Relaxed structures from a DFT study of these cases:
- MoCl5 adsorbed on a full inhibitor layer of (dimethylamino)trimethylsilane (bound by SiMe3(NMe2) + H* → SiC3H9* + C2H7N; 2.5 per nm²) on α-cristobalite SiO2(101) with 4.9 single silanols per nm²
- the reaction O-H* + MoCl5 → O-MoCl4* + HCl at a full inhibitor layer of (dimethylamino)trimethylsilane (bound by SiMe3(NMe2) + H* → SiC3H9* + C2H7N; 2.5 per nm²) on α-cristobalite SiO2(101) with 4.9 single silanols per nm²
- the reaction O-[C3H9Si]* + MoCl5 → O-MoCl4* + [C3H9Si]Cl at a full inhibitor layer of (dimethylamino)trimethylsilane (bound by SiMe3(NMe2) + H* → SiC3H9* + C2H7N; 2.5 per nm²) on α-cristobalite SiO2(101) with 4.9 single silanols per nm²
- MoCl5 adsorbed on a full inhibitor layer of (dimethylamino)trimethylsilane (bound by SiMe3(NMe2) + H* → SiC3H9* + C2H7N; 2.5 per nm²), less one molecule per cell, on α-cristobalite SiO2(101) with 4.9 single silanols per nm²
- the reaction O-H* + MoCl5 → O-MoCl4* + HCl at a full inhibitor layer of (dimethylamino)trimethylsilane (bound by SiMe3(NMe2) + H* → SiC3H9* + C2H7N; 2.5 per nm²), less one molecule per cell, on α-cristobalite SiO2(101) with 4.9 single silanols per nm²
- the reaction O-[C3H9Si]* + MoCl5 → O-MoCl4* + [C3H9Si]Cl at a full inhibitor layer of (dimethylamino)trimethylsilane (bound by SiMe3(NMe2) + H* → SiC3H9* + C2H7N; 2.5 per nm²), less one molecule per cell, on α-cristobalite SiO2(101) with 4.9 single silanols per nm²

They can include metastable forms and reference structures, such as a clean host or a free molecule. Learned potentials proposed many of the starting structures, and made any amorphous part.

A slab (C12Cl4H47MoO64Si36, net moment 1 μB), relaxed in r2SCAN+rVV10 with the first 40 atoms held:
164
Lattice="12.8567 0 0 -2.0524 12.6918 0 0 0 27.5" pbc="T T F"
H 7.08 2.814 6
H 3.353 5.987 6
H -0.375 9.16 6
H 8.755 12.333 6
H 1.73 0.184 6.474
H 10.859 3.357 6.474
H 7.132 6.53 6.474
H 3.405 9.703 6.474
O 5.86 1.102 7.332
O 2.133 4.275 7.332
O 11.262 7.448 7.332
O 7.535 10.621 7.332
Si 6.589 2.542 7.355
Si 2.862 5.715 7.355
Si -0.866 8.888 7.355
Si 8.264 12.061 7.355
Si 2.254 0.295 7.843
O 9.267 0.518 7.773
Si 11.383 3.467 7.843
O 5.539 3.691 7.773
Si 7.656 6.64 7.843
O 1.812 6.864 7.773
Si 3.929 9.813 7.843
O 10.941 10.037 7.773
O 0 2.816 7.898
O 9.129 5.989 7.898
O 5.402 9.162 7.898
O 1.675 12.335 7.898
Si 5.232 0.017 8.345
O 2.383 1.84 8.29
Si 1.505 3.19 8.345
O 11.512 5.013 8.29
Si 10.634 6.363 8.345
O 7.785 8.186 8.29
Si 6.907 9.536 8.345
O 4.058 11.358 8.29
O 7.806 2.577 8.414
O 4.078 5.75 8.414
O 0.351 8.923 8.414
O 9.481 12.096 8.414
Si 9.104 1.723 8.837
Si 5.37 4.889 8.839
Si 1.653 8.066 8.842
Si 10.778 11.24 8.842
O 10.409 2.673 8.865
O 6.676 5.843 8.867
O 2.955 9.023 8.863
O -0.771 12.189 8.864
O 5.258 0.677 9.831
O 1.58 3.827 9.822
O 10.693 7.02 9.826
O 6.919 10.008 9.906
O 8.9 1.125 10.32
O 5.121 4.25 10.296
O 1.483 7.462 10.324
O 10.536 10.678 10.33
O 9.257 5.304 11.118
O 0.267 2.073 11.224
O 1.954 11.567 11.183
Si 4.693 0.328 11.305
Si 1 3.51 11.291
Si 10.082 6.689 11.281
Si 6.445 9.81 11.443
O -0.044 4.672 11.676
O 5.617 8.451 11.686
O 3.627 1.415 11.834
Si 9.537 1.352 11.786
O 7.234 3.712 11.789
Si 5.757 4.366 11.771
Si 2.047 7.617 11.829
O 9.084 7.859 11.77
O -0.196 10.17 11.778
Si -1.666 10.833 11.799
O 5.464 11.063 11.761
O 10.983 0.657 11.883
O 3.503 6.94 11.986
O 9.674 2.913 12.16
Si 8.72 4.216 12.19
O 5.908 5.911 12.203
Si 1.304 10.532 12.247
Si 12.5 1.048 12.311
O 2.172 9.17 12.256
O -1.545 12.372 12.269
O 5.917 0.343 12.378
O 2.193 3.53 12.381
O 11.237 6.589 12.408
Si 5.006 7.219 12.533
O 7.661 9.871 12.511
Si 5.239 12.3 12.744
O 8.524 0.627 12.825
O 4.803 3.569 12.8
Si -0.246 5.83 12.785
O 0.994 6.865 12.788
O 10.258 10.029 12.829
Si 3.465 2.657 12.866
Si 8.996 9.03 12.896
O 12.544 1.758 13.743
O 8.788 4.849 13.677
O 1.312 11.262 13.69
H 8.48 5.75 13.813
H 2.867 5.255 14.124
O 5.029 7.429 14.132
H -0.776 8.353 14.212
O -0.405 5.23 14.279
O 5.132 11.71 14.287
O 3.204 2.217 14.386
O 8.966 8.4 14.379
H 1.738 10.774 14.414
H 6.058 4.368 14.692
H 0.415 5.026 14.74
H 9.454 1.944 14.803
H 10.277 3.508 14.885
H 6.023 1.502 14.981
C 2.981 5.721 15.103
H -1.035 9.848 15.106
H 2.282 6.561 15.154
C -1.1 8.76 15.17
H 9.016 12.11 15.201
H 3.158 12.62 15.194
Si 11.903 1.727 15.277
C 10.229 2.51 15.318
H 7.021 5.672 15.385
H 10.399 5.758 15.412
Si 4.7 6.388 15.405
H 0.17 12.318 15.448
C 6.076 5.13 15.468
Cl 3.2 9.74 15.486
C 5.384 0.916 15.642
H 10.74 12.12 15.587
Si 10.04 8.214 15.661
Si 3.65 1.589 15.844
H 1.121 2.941 15.833
C 9.793 12.626 15.774
H 2.705 4.997 15.872
H -0.39 8.427 15.934
Mo 4.959 11.252 16.026
Cl 6.451 9.616 16.116
C 10.015 6.431 16.176
C 2.544 0.181 16.33
C 0.166 2.785 16.337
H 9.913 2.622 16.36
H 6.104 4.628 16.437
H -0.301 3.759 16.5
H 9.01 6.105 16.456
H 5.845 0.861 16.628
Cl 8.546 0.07 16.834
H 9.545 12.509 16.831
H 1.663 0.51 16.879
H 9.254 10.254 16.877
H 4.38 3.667 17.017
H 1.046 12.184 16.975
H 10.647 6.32 17.062
C 4.694 7.116 17.12
C 9.514 9.227 17.132
C 3.68 2.856 17.206
H 0.364 2.349 17.318
H 4.055 7.984 17.265
H 2.699 3.284 17.413
H 5.695 7.35 17.485
H 8.67 8.784 17.662
H 4.305 6.311 17.754
H 10.356 9.261 17.83
H 4.008 2.34 18.114
Cl 3.934 11.336 18.087

A slab (C12H48O64Si36), relaxed in r2SCAN+rVV10 with the first 40 atoms held:
160
Lattice="12.8567 0 0 -2.0524 12.6918 0 0 0 25" pbc="T T F"
H 7.08 2.814 6
H 3.353 5.987 6
H -0.375 9.16 6
H 8.755 12.333 6
H 1.73 0.184 6.474
H 10.859 3.357 6.474
H 7.132 6.53 6.474
H 3.405 9.703 6.474
O 5.86 1.102 7.332
O 2.133 4.275 7.332
O 11.262 7.448 7.332
O 7.535 10.621 7.332
Si 6.589 2.542 7.355
Si 2.862 5.715 7.355
Si -0.866 8.888 7.355
Si 8.264 12.061 7.355
Si 2.254 0.295 7.843
O 9.267 0.518 7.774
Si 11.383 3.467 7.843
O 5.539 3.691 7.774
Si 7.656 6.64 7.843
O 1.812 6.864 7.774
Si 3.929 9.813 7.843
O 10.941 10.037 7.774
O 0 2.816 7.898
O 9.129 5.989 7.898
O 5.402 9.162 7.898
O 1.675 12.335 7.898
Si 5.232 0.017 8.345
O 2.383 1.84 8.29
Si 1.505 3.19 8.345
O 11.512 5.013 8.29
Si 10.634 6.363 8.345
O 7.785 8.186 8.29
Si 6.907 9.536 8.345
O 4.058 11.358 8.29
O 7.806 2.577 8.414
O 4.078 5.75 8.414
O 0.351 8.923 8.414
O 9.481 12.096 8.414
Si 9.1 1.72 8.844
Si 5.374 4.895 8.842
Si 1.647 8.067 8.844
Si 10.779 11.242 8.847
O 10.41 2.667 8.867
O 6.683 5.843 8.866
O 2.955 9.017 8.866
O -0.771 12.19 8.865
O 5.271 0.63 9.839
O 10.692 6.978 9.838
O 1.582 3.774 9.852
O 6.968 10.119 9.855
O 8.849 1.145 10.329
O 5.129 4.329 10.329
O 1.413 7.488 10.329
O 10.56 10.69 10.346
O 9.314 5.226 11.21
Si 4.7 0.319 11.313
O 0.22 2.031 11.262
Si 0.984 3.455 11.316
Si 10.091 6.643 11.295
O 5.569 8.409 11.269
Si 6.375 9.81 11.325
O 1.876 11.589 11.284
O 3.667 1.485 11.735
O -0.065 4.628 11.676
O 9.047 7.801 11.709
O 5.353 10.998 11.712
Si 9.439 1.286 11.824
Si 5.718 4.472 11.822
Si 1.98 7.614 11.834
O 10.909 0.623 11.867
O 7.183 3.801 11.872
O 3.448 6.946 11.91
O -0.257 10.179 11.939
Si -1.736 10.814 11.855
Si 12.402 1.028 12.336
O 9.561 2.83 12.292
Si 8.693 4.192 12.295
O 5.849 6.012 12.307
Si 4.952 7.364 12.336
O 2.11 9.155 12.309
O 5.895 0.316 12.399
O 11.255 6.612 12.416
Si 1.266 10.531 12.351
O -1.645 12.347 12.379
O 2.128 3.437 12.464
O 7.531 9.761 12.458
O 8.475 0.49 12.842
Si 3.492 2.649 12.847
O 4.724 3.697 12.824
Si -0.26 5.783 12.791
O 0.974 6.823 12.813
Si 8.885 8.955 12.834
O 10.131 9.983 12.815
Si 5.165 12.168 12.811
O 12.368 1.769 13.77
O 8.763 4.817 13.788
O 4.967 8.045 13.797
H 8.516 5.737 13.924
O 1.398 11.099 13.867
H 1.135 12.006 14.048
O 3.436 2 14.319
H -0.478 4.157 14.258
O -0.378 5.115 14.264
O 8.807 8.268 14.289
O 5.032 11.568 14.308
H 4.733 10.658 14.387
H 6.57 1.55 14.682
H -0.979 8.461 14.661
H 2.769 6.018 14.814
H 8.432 12.078 14.757
H 6.365 3.284 14.919
H 9.404 2.118 15.007
H 2.176 7.642 15.14
H 10.122 11.681 15.097
H 5.834 5.43 15.206
Si 11.768 1.433 15.294
H -1.481 10.008 15.333
C 6.164 2.305 15.354
H 10.386 3.515 15.428
Si 4.635 7.582 15.363
C 9.289 12.32 15.393
H 10.535 5.893 15.545
C 2.911 6.894 15.451
C 11.368 8.933 15.506
C 10.249 2.449 15.615
Si 4.362 2.007 15.714
H 6.915 6.74 15.681
Si 9.667 8.203 15.724
C 5.918 6.321 15.833
H 2.634 12.259 15.886
H 1.196 1.367 16.214
C 9.885 6.431 16.237
H 3.929 9.797 16.236
H 6.725 2.24 16.291
H 3.69 4.307 16.302
H 8.95 5.876 16.334
H 5.696 9.644 16.271
H 0.495 2.976 16.372
H -0.894 8.731 16.401
C 4.757 9.107 16.422
H 9.021 12.067 16.422
C 4.176 0.324 16.485
C 0.279 1.907 16.458
H 2.666 6.601 16.476
H 3.133 0.02 16.606
H 8.223 10.019 16.607
H 9.961 2.336 16.665
C 3.722 3.352 16.831
H 5.836 6.005 16.876
C 8.639 9.092 17.002
H 2.719 3.14 17.202
H 10.374 6.423 17.216
H 7.806 8.463 17.325
H 4.635 0.318 17.478
H 0.022 1.701 17.499
H 4.704 8.83 17.479
H 4.384 3.474 17.692
H 9.232 9.336 17.887

A slab (C12Cl5H48MoO64Si36, net moment 1 μB), relaxed in r2SCAN+rVV10 with the first 40 atoms held:
166
Lattice="12.8567 0 0 -2.0524 12.6918 0 0 0 27.5" pbc="T T F"
H 7.08 2.814 6
H 3.353 5.987 6
H -0.375 9.16 6
H 8.755 12.333 6
H 1.73 0.184 6.474
H 10.859 3.357 6.474
H 7.132 6.53 6.474
H 3.405 9.703 6.474
O 5.86 1.102 7.332
O 2.133 4.275 7.332
O 11.262 7.448 7.332
O 7.535 10.621 7.332
Si 6.589 2.542 7.355
Si 2.862 5.715 7.355
Si -0.866 8.888 7.355
Si 8.264 12.061 7.355
Si 2.254 0.295 7.843
O 9.267 0.518 7.773
Si 11.383 3.467 7.843
O 5.539 3.691 7.773
Si 7.656 6.64 7.843
O 1.812 6.864 7.773
Si 3.929 9.813 7.843
O 10.941 10.037 7.773
O 0 2.816 7.898
O 9.129 5.989 7.898
O 5.402 9.162 7.898
O 1.675 12.335 7.898
Si 5.232 0.017 8.345
O 2.383 1.84 8.29
Si 1.505 3.19 8.345
O 11.512 5.013 8.29
Si 10.634 6.363 8.345
O 7.785 8.186 8.29
Si 6.907 9.536 8.345
O 4.058 11.358 8.29
O 7.806 2.577 8.414
O 4.078 5.75 8.414
O 0.351 8.923 8.414
O 9.481 12.096 8.414
Si 9.099 1.718 8.848
Si 5.373 4.897 8.846
Si 1.651 8.063 8.845
O 10.41 2.666 8.866
O 6.685 5.838 8.866
O 2.95 9.022 8.862
Si 10.784 11.246 8.852
O -0.772 12.2 8.861
O 5.218 0.704 9.8
O 10.666 7.008 9.83
O 1.554 3.714 9.874
O 6.992 10.091 9.86
O 8.846 1.139 10.33
O 5.099 4.372 10.346
O 1.47 7.434 10.318
O 10.623 10.729 10.37
O 9.292 5.267 11.192
O 1.813 11.667 11.223
Si 4.622 0.4 11.259
Si 0.938 3.526 11.35
Si 10.046 6.696 11.286
O 5.525 8.463 11.323
Si 6.353 9.854 11.326
O 0.111 2.155 11.499
O -0.04 4.782 11.595
O 5.366 11.108 11.57
O 3.576 1.558 11.694
O 9.003 7.847 11.725
Si 9.386 1.3 11.843
O 7.159 3.843 11.842
Si 5.703 4.524 11.835
Si 1.998 7.661 11.83
O 10.855 0.65 11.948
Si -1.743 10.9 11.903
O 3.453 7.007 12.062
O 2.135 9.232 12.143
O -0.259 10.292 12.103
O 5.842 0.44 12.299
O 9.514 2.858 12.266
Si 8.665 4.231 12.271
O 5.839 6.051 12.348
Si 1.305 10.597 12.334
O 11.212 6.68 12.407
Si 4.974 7.429 12.446
O -1.691 12.428 12.437
Si 12.31 1.078 12.515
O 2.107 3.548 12.487
O 7.49 9.804 12.487
Si -0.282 5.885 12.749
Si 5.06 12.219 12.706
O 8.397 0.501 12.844
Si 3.458 2.726 12.795
O 4.722 3.708 12.83
O 0.924 6.959 12.816
O 10.093 10.047 12.797
Si 8.86 9.012 12.851
O 8.734 4.869 13.756
O 1.711 11.132 13.808
H 8.45 5.778 13.891
O 5.111 8.106 13.887
O 12.185 1.699 14.01
O 4.701 11.473 14.086
H -0.527 4.199 14.206
O -0.372 5.151 14.192
H 2.244 5.44 14.248
H 3.75 11.336 14.223
H 8.275 11.901 14.164
O 3.419 2.006 14.284
H -0.831 8.443 14.298
O 8.862 8.355 14.328
H 1.078 11.546 14.419
H 8.909 2.032 14.652
H 3.897 5.277 14.841
H 3.073 6.847 14.877
C 2.944 5.777 15.009
H -1.315 9.961 15.047
H 9.712 11.528 15.131
C 8.795 12.121 15.098
C -1.264 8.881 15.198
Si 11.21 1.234 15.32
H 9.88 3.331 15.339
H 2.766 9.037 15.305
C 9.665 2.262 15.398
H 10.475 5.769 15.351
Si 5.194 8.432 15.517
H 7.293 9.736 15.451
Si 9.915 8.192 15.633
H 5.905 10.795 15.713
H 6.895 6.732 15.903
C 6.331 9.825 15.947
H 8.147 11.793 15.911
Cl 0.005 12.601 15.904
H -0.578 8.702 16.03
Mo 3.682 1.649 16.07
Cl 5.313 3.3 16.142
C 9.989 6.394 16.097
C 3.48 8.914 16.124
Cl 5.309 0.115 16.239
Cl 1.6 3.328 16.217
H 5.328 6.01 16.234
H -0.016 6.302 16.203
H 8.994 5.985 16.292
C 5.911 6.922 16.34
H 9.215 2.082 16.38
Si 2.216 5.346 16.648
H 3.537 9.874 16.642
H 3.057 8.195 16.828
C 11.981 1.484 16.997
H 10.555 6.311 17.028
H 6.506 9.774 17.026
H 9.162 10.144 17.036
H 0.118 1.069 17.136
C 0.639 6.219 17.066
C 9.318 9.074 17.16
H 11.989 2.533 17.294
H 6.063 7.101 17.409
H 0.874 7.221 17.435
H 8.403 8.633 17.557
H 11.305 0.963 17.686
H 0.11 5.689 17.861
H 10.1 8.938 17.914
H 4.184 4.715 18.067
C 3.287 5.323 18.161
Cl 3.335 1.765 18.331
H 3.593 6.35 18.383
H 2.704 4.96 19.011

A slab (C9Cl4H39MoO64Si35, net moment 1 μB), relaxed in r2SCAN+rVV10 with the first 40 atoms held:
152
Lattice="12.8567 0 0 -2.0524 12.6918 0 0 0 27.5" pbc="T T F"
H 7.08 2.814 6
H 3.353 5.987 6
H -0.375 9.16 6
H 8.755 12.333 6
H 1.73 0.184 6.474
H 10.859 3.357 6.474
H 7.132 6.53 6.474
H 3.405 9.703 6.474
O 5.86 1.102 7.332
O 2.133 4.275 7.332
O 11.262 7.448 7.332
O 7.535 10.621 7.332
Si 6.589 2.542 7.355
Si 2.862 5.715 7.355
Si -0.866 8.888 7.355
Si 8.264 12.061 7.355
Si 2.254 0.295 7.843
O 9.267 0.518 7.773
Si 11.383 3.467 7.843
O 5.539 3.691 7.773
Si 7.656 6.64 7.843
O 1.812 6.864 7.773
Si 3.929 9.813 7.843
O 10.941 10.037 7.773
O 0 2.816 7.898
O 9.129 5.989 7.898
O 5.402 9.162 7.898
O 1.675 12.335 7.898
Si 5.232 0.017 8.345
O 2.383 1.84 8.29
Si 1.505 3.19 8.345
O 11.512 5.013 8.29
Si 10.634 6.363 8.345
O 7.785 8.186 8.29
Si 6.907 9.536 8.345
O 4.058 11.358 8.29
O 7.806 2.577 8.414
O 4.078 5.75 8.414
O 0.351 8.923 8.414
O 9.481 12.096 8.414
Si 9.102 1.721 8.843
Si 5.374 4.894 8.838
Si 1.646 8.066 8.844
O 10.41 2.67 8.865
O 6.682 5.841 8.867
O 2.954 9.015 8.866
Si 10.78 11.241 8.85
O -0.771 12.192 8.863
O 5.278 0.627 9.843
O 10.689 6.992 9.832
O 1.574 3.78 9.852
O 6.96 10.107 9.859
O 8.862 1.144 10.325
O 5.124 4.3 10.316
O 1.401 7.476 10.324
O 10.578 10.697 10.353
O 9.327 5.255 11.219
Si 4.71 0.284 11.311
O 0.202 2.045 11.26
Si 0.96 3.465 11.308
Si 10.099 6.675 11.298
O 5.582 8.408 11.309
Si 6.375 9.817 11.34
O 1.9 11.554 11.252
O 3.639 1.433 11.723
O -0.064 4.643 11.696
O 9.063 7.831 11.725
O 5.365 11.022 11.703
Si 9.444 1.299 11.823
O 7.21 3.786 11.831
Si 5.745 4.444 11.796
Si 1.993 7.604 11.82
O 10.907 0.625 11.891
O 3.458 6.933 11.868
Si -1.73 10.84 11.868
O -0.257 10.185 11.97
O 9.588 2.848 12.268
Si 8.709 4.2 12.283
O 5.855 5.978 12.273
Si 4.958 7.332 12.341
O 2.107 9.145 12.292
Si 1.277 10.529 12.339
O 5.875 0.312 12.423
Si 12.397 1.046 12.354
O 2.13 3.439 12.447
O 11.281 6.654 12.402
O -1.636 12.376 12.374
O 7.539 9.786 12.463
O 8.456 0.521 12.824
Si 3.494 2.65 12.75
O 4.756 3.627 12.789
Si -0.256 5.808 12.803
O 1.009 6.813 12.826
O 10.128 10.024 12.828
Si 5.166 12.173 12.817
Si 8.89 8.988 12.851
O 12.375 1.816 13.771
O 8.748 4.815 13.78
O 4.962 7.92 13.827
O 1.425 11.291 13.767
H 8.49 5.731 13.925
O 5.053 11.445 14.248
O 3.403 2.01 14.297
H -0.373 4.214 14.34
O -0.419 5.173 14.282
O 8.825 8.316 14.313
H 2.994 5.622 14.502
H -0.945 8.371 14.483
H 1.16 10.844 14.576
H 9.306 1.558 14.884
H 1.954 8.389 14.969
H 4.751 11.952 15.01
H 8.982 11.962 15.077
H 9.875 3.208 15.168
H 4.544 5.114 15.204
H 3.091 9.729 15.226
H -1.352 9.932 15.205
Si 11.764 1.591 15.318
C 3.708 5.81 15.31
Si 4.272 7.586 15.301
C -1.374 8.853 15.365
H 10.726 12.014 15.352
C 10.006 2.164 15.46
Cl 6.14 2.45 15.473
C 2.819 8.722 15.548
H 10.398 5.842 15.571
C 9.775 12.455 15.65
Si 9.751 8.238 15.706
Mo 4.085 1.462 15.872
H 0.953 2.83 16.032
H -0.734 8.621 16.221
H 3.199 5.582 16.25
C 9.825 6.466 16.258
C -0.053 2.678 16.426
H 8.833 6.023 16.381
H 6.458 7.265 16.385
Cl 2.232 0.213 16.494
H 9.716 2.084 16.514
H -0.522 3.658 16.55
H 5.928 8.944 16.493
C 5.592 7.907 16.563
H 2.526 8.761 16.6
H 8.449 10.15 16.613
Cl 3.22 12.323 16.584
H 9.613 12.23 16.706
C 8.931 9.265 17.028
H 10.32 6.426 17.233
H 0.055 2.239 17.42
Cl 3.682 2.901 17.533
H 5.24 7.728 17.582
H 8.173 8.689 17.561
H 9.671 9.601 17.759

A slab (C9Cl5H40MoO64Si35, net moment 1 μB), relaxed in r2SCAN+rVV10 with the first 40 atoms held:
154
Lattice="12.8567 0 0 -2.0524 12.6918 0 0 0 25" pbc="T T F"
H 7.08 2.814 6
H 3.353 5.987 6
H -0.375 9.16 6
H 8.755 12.333 6
H 1.73 0.184 6.474
H 10.859 3.357 6.474
H 7.132 6.53 6.474
H 3.405 9.703 6.474
O 5.86 1.102 7.332
O 2.133 4.275 7.332
O 11.262 7.448 7.332
O 7.535 10.621 7.332
Si 6.589 2.542 7.355
Si 2.862 5.715 7.355
Si -0.866 8.888 7.355
Si 8.264 12.061 7.355
Si 2.254 0.295 7.843
O 9.267 0.518 7.774
Si 11.383 3.467 7.843
O 5.539 3.691 7.774
Si 7.656 6.64 7.843
O 1.812 6.864 7.774
Si 3.929 9.813 7.843
O 10.941 10.037 7.774
O 0 2.816 7.898
O 9.129 5.989 7.898
O 5.402 9.162 7.898
O 1.675 12.335 7.898
Si 5.232 0.017 8.345
O 2.383 1.84 8.29
Si 1.505 3.19 8.345
O 11.512 5.013 8.29
Si 10.634 6.363 8.345
O 7.785 8.186 8.29
Si 6.907 9.536 8.345
O 4.058 11.358 8.29
O 7.806 2.577 8.414
O 4.078 5.75 8.414
O 0.351 8.923 8.414
O 9.481 12.096 8.414
Si 9.099 1.718 8.843
Si 5.382 4.894 8.848
Si 1.647 8.064 8.844
Si 10.783 11.238 8.85
O 10.407 2.668 8.866
O 6.681 5.852 8.862
O 2.952 9.018 8.865
O -0.776 12.198 8.863
O 5.229 0.66 9.828
O 1.543 3.805 9.843
O 10.642 6.994 9.83
O 6.963 10.185 9.822
O 8.843 1.118 10.318
O 5.225 4.314 10.345
O 1.425 7.462 10.325
O 10.635 10.639 10.343
O 5.52 8.526 11.214
Si 4.617 0.437 11.302
O 0.082 2.193 11.294
Si 0.911 3.579 11.31
O 9.285 5.334 11.344
Si 10.032 6.766 11.304
Si 6.317 9.93 11.274
O 1.787 11.709 11.316
O 5.294 11.13 11.619
O 3.625 1.645 11.694
O -0.085 4.806 11.651
O 9.011 7.967 11.654
Si 9.422 1.298 11.814
Si 1.997 7.668 11.822
O 10.882 0.622 11.899
Si 5.737 4.552 11.862
Si -1.724 10.877 11.865
O 3.462 7.013 11.96
O 7.189 3.895 12.115
O -0.264 10.241 12.144
O 9.576 2.857 12.192
O 5.872 6.12 12.222
O 2.135 9.235 12.174
O -1.609 12.447 12.211
Si 12.378 1.078 12.319
Si 4.979 7.462 12.306
O 5.82 0.449 12.384
Si 8.744 4.228 12.405
O 11.241 6.827 12.379
O 7.472 9.934 12.408
Si 1.292 10.598 12.387
O 2.058 3.57 12.452
Si 5.072 12.268 12.746
O 8.418 0.54 12.835
Si 3.428 2.787 12.831
O 4.661 3.841 12.831
Si -0.312 5.957 12.762
O 0.988 6.92 12.847
Si 8.818 9.109 12.784
O 10.07 10.138 12.835
O 5.094 8.161 13.75
O 12.407 1.672 13.811
O 8.917 4.756 13.927
O 1.511 11.128 13.909
H 9.812 4.968 14.218
O -0.689 5.331 14.219
O 8.655 8.378 14.215
H 2.428 11.287 14.17
O 4.707 11.588 14.183
O 3.321 2.156 14.303
H 5.244 10.842 14.47
H -0.111 4.67 14.611
H 6.316 2.906 14.725
H 8.135 12.442 14.905
H 8.953 8.811 15.025
H 10.883 11.431 14.998
H 5.777 5.404 15.056
H -0.56 12.482 15.126
H 6.286 1.199 15.185
H 2.816 6.779 15.226
Cl -0.396 8.767 15.248
Si 12.231 1.065 15.349
H 7.165 6.465 15.26
H 9.763 1.376 15.435
Si 5.093 7.77 15.364
C 5.972 2.201 15.484
C -1.553 12.287 15.534
C 10.46 0.55 15.599
C 6.151 6.266 15.613
H 2.761 8.475 15.702
Si 4.132 2.27 15.754
C 3.306 7.536 15.845
H 6.699 9.615 15.77
H 3.746 4.714 15.871
H 0.812 2.882 16.158
C 5.807 9.235 16.277
H 1.676 12.576 16.303
H 6.492 2.441 16.416
H 11.959 3.291 16.39
H 5.09 10.051 16.397
C -0.161 2.485 16.459
H 10.305 0.174 16.615
C 3.636 3.877 16.561
H -1.444 11.994 16.582
H 6.201 5.981 16.667
C 3.599 0.84 16.816
Cl 9.993 6.229 16.824
H 2.598 3.861 16.903
H 3.194 7.236 16.889
Mo 11.538 7.847 17.007
H 2.551 0.92 17.109
Cl 9.754 9.374 17.058
Cl 0.28 6.227 17.298
H 6.119 8.941 17.282
H 4.264 4.087 17.431
H -0.091 2.197 17.51
H 4.2 0.815 17.73
Cl -0.724 8.694 19
